r2SCAN run on monoclinic BaHBrCl (Pm) finished: static dielectric constant = 8
PBEsol run on cubic ZrIrP (F4̄3m) (remark: doubtful) finished: static dielectric constant = 23
r2SCAN run on Ba3SrHf2S8 (C2) finished: static dielectric constant = 10
PBEsol run on Mg2PN3 (Cmc21), +1% uniaxial strain along [001], other dimensions held finished: static dielectric constant = 10
PBEsol run on tetragonal LiLa₂AuO₂Se₂ (P4̄m2), biaxial ε∥ = +2.4%, (001) plane (remark: doubtful) finished: static dielectric constant = 25
r2SCAN run on rock-salt strontium sulfide (Fm3̄m) finished: static dielectric constant = 10 [measured: static permittivity = 9.4]
PBEsol run on monoclinic KO₂Cl (C2/c) finished: static dielectric constant = 4
PBEsol run on spinel cadmium indate (remark: doubtful) finished: static dielectric constant = 11
PBEsol run on orthorhombic Ca₂SiGeO₆ (Pmc2₁) finished: static dielectric constant = 16
r2SCAN run on BaSrSn2N4 (I-4), -0.5% uniaxial strain along [110] finished: static dielectric constant = 16
PBEsol run on orthorhombic CsLi₂Sb (Pmmn) (remark: doubtful) finished: static dielectric constant = 12
PBEsol run on rhombohedral MgCdZn₃Se₅ (R3m) (remark: doubtful) finished: static dielectric constant = 10
PBEsol run on hexagonal NaLuO₂ (P6₃/mmc), +1% strain applied along the [11̄00] axis finished: static dielectric constant = 15
PBEsol run on K2NaLiZn2Te4 (C222) finished: static dielectric constant = 15
PBEsol run on monoclinic CuNbO₃ (C2/m), biaxial ε∥ = +0.8%, (001) plane (remark: doubtful) finished: static dielectric constant = 18
SG4 run on tetragonal aluminum phosphide (P4₂/mnm), biaxial ε∥ = +1.5%, (100) plane finished: static dielectric constant = 11 [measured: unstrained AlP (zincblende, F-43m): static permittivity = 9.8 (298 K)]
PBEsol run on CaTl2Br4 (C2/m) (remark: doubtful: the cells may differ in a second way, such as a distortion that only some of them made, so their differences needn't come from the stated change) finished: static dielectric constant = 13
PBEsol+U run on tetragonal NaZn₂GaO₄ (I4̄2m) finished: static dielectric constant = 8
r2SCAN run on tetragonal silver indium telluride (I4̄2m), (110) biaxial strain, ε∥ = +1%, ε⊥ = 0 finished: static dielectric constant = 11 [measured: unstrained AgInTe2 (I-42d): static permittivity = 8.1 (300 K, E perpendicular to [111])]
r2SCAN run on Bi2Sn2O7 (C2/m), at 12 GPa finished: static dielectric constant = 32
r2SCAN run on cubic BaZrO3 (Pm-3m), +3% shear strain between [110] and [001] finished: static dielectric constant = 55 [measured: unstrained BaZrO3 (Pm-3m): static permittivity = 43 (ceramic, at 1 MHz)]
PBEsol run on monoclinic Sr₂Hf₃O₈ (C2/m), at a pressure of 4.5 GPa finished: static dielectric constant = 14
PBEsol run on Ba2HFI2 (P-4m2) finished: static dielectric constant = 10
r2SCAN run on SrCF (C2/m) finished: static dielectric constant = 7